Calculated properties

## As1 In4 P2 Sb1 in P-4m2, ε_biax = +1.5% in the (001) plane
MACE-MPA-0 (machine-learned potential) results
energy difference ΔE with respect to the unstrained lattice: 2.419 meV per atom
average in-plane normal stress (+ tensile, − compressive): 0.869 GPa

## Br1 Ga1 S1 in Pmmn, uniaxial [010] strain of -3.6%, laterally clamped
PBE+D3(BJ) results
energy difference ΔE with respect to the unstrained lattice: 8.170 meV per atom
axial stress under uniaxial loading (tensile positive): -3.127 GPa

## InGa3Se2S2 in P3m1, +3% biaxial strain in the (0001) plane
PET-OMat-S+D3(BJ) (machine-learned potential) results
energy difference ΔE with respect to the unstrained lattice: 13.96 meV per atom
average in-plane normal stress (+ tensile, − compressive): 2.927 GPa

## NbP in I41md, -1% biaxial strain in the (001) plane
MACE-MPA-0 (machine-learned potential) results
energy difference ΔE with respect to the unstrained lattice: 4.012 meV per atom
average in-plane normal stress (+ tensile, − compressive): -4.212 GPa

## C1 Cr2 Mo4 N5 in P3m1, ε_biax = -1.2% in the (0001) plane
SevenNet-0 (machine-learned potential) results
energy difference ΔE with respect to the unstrained lattice: 3.328 meV per atom
average in-plane normal stress (+ tensile, − compressive): -4.928 GPa

## Ge3 Si7 in Cm, [100] axis strained uniaxially by -1.2%
Tersoff (force field) results
energy difference ΔE with respect to the unstrained lattice: 1.387 meV per atom
axial stress under uniaxial loading (tensile positive): -1.796 GPa

## Ba2 O6 Pb1 Zr1 in P4/mmm, ε_biax = +1.5% in the (001) plane
DFT-PBE results
remark: doubtful
energy difference ΔE with respect to the unstrained lattice: 5.387 meV per atom

## Mg1 O2 Zn1 in P3m1, ε_biax = +2% in the (10-10) plane
rigid-ion Morse (force field) results
energy difference ΔE with respect to the unstrained lattice: 4.029 meV per atom
average in-plane normal stress (+ tensile, − compressive): 2.768 GPa